DFT results

Fe5PtPd3Ni (P4mm)
functional: r²SCAN+rVV10
net magnetization: 1.77 Bohr magnetons per atom